We ran PBEsol on the solute Au on the (100) surface of Cu (Fm-3m) (unreconstructed, with the step along [011], on the vicinal (9 -1 1) surface with terraces 11.4 Å wide, one Au per 7.6 Å of step, with Au as an adatom on the terrace) and found that its height above the unrelaxed terrace is 1.76 Å and its shortest Au-Cu distance is 2.53 Å.
When aluminum as a solute on the (111) face of Rh (Fm$\bar{3}$m) (unreconstructed stepped (332) slab, type-B close-packed step edge with a triangular microfacet, terraces 12.3 Å across, terrace-adsorbed Al in the fcc hollow position, 8.0 Å of step per adatom) is calculated with PBEsol, the height above the unrelaxed terrace is 1.81 Å and the shortest Al-Rh distance is 2.42 Å.
When an atomic F adsorbate on the (111)-oriented surface of Co (Fm$\bar{3}$m) (surface: vicinal (332) (unreconstructed), step: B (close-packed, triangular microfacet), terrace width: 11.3 Å, coverage: 1 F/7.3 Å of step, site: mid-terrace hcp hollow, coordination: 3 Co_terrace) is calculated with PBEsol, the height above the unrelaxed terrace is 1.43 Å and the shortest F-Co distance is 2.03 Å.